Simulation summary

* GaNbO4 (#13), (010) surface plane, film thickness 11.1 Å: HISS+SOC (remark: doubtful: it includes the strain energy of another functional's geometry) surface energy 1.26 J/m2
* Ag2GaBS4 (#82), (100) surface plane, film thickness 11.0 Å: r2SCAN+rVV10 surface energy 0.89 J/m2
* TiMnO4 (#119), (100) surface plane, film thickness 5.6 Å: DFT (PBEsol) surface energy 0.85 J/m2
* Nb4V2C3 (P31m), (10-10) surface, 13.7 Å film: MACE-MPA-0 (machine-learned potential) surface energy 2.77 J/m2
* WMoGe2Si2 (#123), (110) surface plane, film thickness 4.6 Å: PET-OMAD-S (machine-learned potential) surface energy 1.94 J/m2
* Zr4Sb2AsP (P-3m1), (11-20) surface, 9.6 Å film: PET-MAD-S 1.6 (machine-learned potential) surface energy 1.55 J/m2
* YbAu3 (#59), (100) surface plane, film thickness 7.4 Å: HSE06 hybrid DFT (remark: doubtful: it includes the strain energy of another functional's geometry) surface energy 0.68 J/m2
* La2Pd6In (#164), (10-11) surface plane, film thickness 15.5 Å: r2SCAN meta-GGA surface energy 1.13 J/m2
* Hg3SSe2 (#9), (010) surface plane, film thickness 12.8 Å: r2SCAN meta-GGA surface energy 0.20 J/m2
* Pt3Al2 (P63/mmc), (10-11) surface, 8.8 Å film: MEAM (force field) surface energy 1.33 J/m2
* GdPd2Si (Pnma), (100) surface, 11.0 Å film: DFT (PBEsol) surface energy 1.76 J/m2
* HfAuIn (#63), (001) surface plane, film thickness 8.4 Å: rev-vdW-DF2 (remark: doubtful: it includes the strain energy of another functional's geometry) surface energy 1.44 J/m2